TaWMoP3 (Pmm2), neutral Ta vacancy (site 2 of 2), 48-atom cell by v2-sregTM -> average DOS within approximately ±0.4 eV of the Fermi level 0.387 states/eV per atom
TaVMoC2 (#160), neutral Mo_V, 35 atoms per supercell by hybrid DFT (HSE06) -> average DOS within approximately ±0.4 eV of the Fermi level 0.480 states/eV per atom
CaZn (Cmcm) by hybrid DFT (HSE06) -> average DOS within approximately ±0.4 eV of the Fermi level 0.619 states/eV per atom
WSeTe, nanosheet by DFT (r2SCAN) -> average DOS within approximately ±0.4 eV of the Fermi level 0.233 states/eV per atom
Pd2Sn (#189), Pb_Sn (11-fold site), Pb doping level: 16.7% by r2SCAN+SOC -> average DOS within approximately ±0.4 eV of the Fermi level 0.283 states/eV per atom
Heusler HfNi2Al, neutral v_Al, 32 atoms per supercell by rMS-RPBEl -> average DOS within approximately ±0.4 eV of the Fermi level 0.652 states/eV per atom
BaPt2Zn2 (I4/mmm) by hybrid DFT (HSE06) -> average DOS within approximately ±0.4 eV of the Fermi level 0.279 states/eV per atom
La4IrSe2S (P2/m) by HSEsol -> average DOS within approximately ±0.4 eV of the Fermi level 0.465 states/eV per atom
CrFe4Rh (F-43m), neutral Fe-on-Rh antisite, 24-atom cell by hybrid DFT (HSE06) -> average DOS within approximately ±0.4 eV of the Fermi level 0.343 states/eV per atom, spin polarization P close to the Fermi level 46.48 %, total magnetization of the cell 60.29 μB, maximum local spin moment 3.172 μB
Zr4C2SbS (P-6m2), Hf substituting for Zr (site 1 of 2), 1 in 16 by hybrid DFT (HSE06) -> average DOS within approximately ±0.4 eV of the Fermi level 0.307 states/eV per atom
Sc3RhNi2Si3 (#38) by DFT (LDA) -> average DOS within approximately ±0.4 eV of the Fermi level 0.530 states/eV per atom
W3Mo5 (#25) by SOGGA -> average DOS within approximately ±0.4 eV of the Fermi level 0.582 states/eV per atom
Zr5C4N (#12), neutral v_C (site 2 of 2), 30 atoms per supercell by hybrid DFT (HSE06) -> average DOS within approximately ±0.4 eV of the Fermi level 0.182 states/eV per atom
Sr2Cu3O5 (#65), Rb_Sr, 1 in every 8 substituted by DFT-PBEsol -> average DOS within approximately ±0.4 eV of the Fermi level 0.288 states/eV per atom
Au8Al (#12) by DFT-PBEsol -> average DOS within approximately ±0.4 eV of the Fermi level 0.312 states/eV per atom
AgGa2Se4 (#111), Cd_Ag, 1 in every 4 substituted by DFT (r2SCAN) -> average DOS within approximately ±0.4 eV of the Fermi level 0.392 states/eV per atom
Sc12TiAl3 (P4/mmm) by hybrid DFT (HSE06) -> average DOS within approximately ±0.4 eV of the Fermi level 0.985 states/eV per atom
ScNbPd6 (P4/mmm), neutral Nb vacancy, 32-atom cell by LAK -> average DOS within approximately ±0.4 eV of the Fermi level 0.452 states/eV per atom
ZrTi2Pt9 (#164) by DFT-PBEsol -> average DOS within approximately ±0.4 eV of the Fermi level 0.600 states/eV per atom, mixing enthalpy with respect to Pm-3m TiPt3 and Pm-3m ZrPt3 9.883 meV/atom
Co8Ge5Si3 (R3) by DFT (LDA) -> average DOS within approximately ±0.4 eV of the Fermi level 0.559 states/eV per atom
RuIr2NiAl4 (#99), neutral Ru_Ir (14-fold site), 32 atoms per supercell by DFT (LDA) -> average DOS within approximately ±0.4 eV of the Fermi level 0.272 states/eV per atom
Sr2Bi3 (Pnna) by DFT (LDA) -> average DOS within approximately ±0.4 eV of the Fermi level 0.359 states/eV per atom
ScPdNi4 (#216), Y_Sc, 1 in every 4 substituted by hybrid DFT (HSE06) -> average DOS within approximately ±0.4 eV of the Fermi level 0.682 states/eV per atom
RuCu3Al6 (P3m1) by MS-PBEl -> average DOS within approximately ±0.4 eV of the Fermi level 0.216 states/eV per atom